WCu3 (space group P63/mmc) by vdW-DF3-opt2 → density of states N(E) averaged over approximately E_F ± 0.2 eV 0.665 states/eV per atom
Cu3Ni (space group I4/mmm) by revTPSS → density of states N(E) averaged over approximately E_F ± 0.2 eV 0.450 states/eV per atom, average band velocity magnitude at E_F 5.543 10⁵ m/s
Hf₂Ti₃Ir (space group R3̄m) by LDA → density of states N(E) averaged over approximately E_F ± 0.2 eV 1.270 states/eV per atom
Fe₂CoSn (space group F4̄3m) by AM05 → density of states N(E) averaged over approximately E_F ± 0.2 eV 0.689 states/eV per atom, average band velocity magnitude at E_F 3.261 10⁵ m/s, spin polarization near the Fermi level -19.28 %, maximum site-projected spin moment 2.681 μB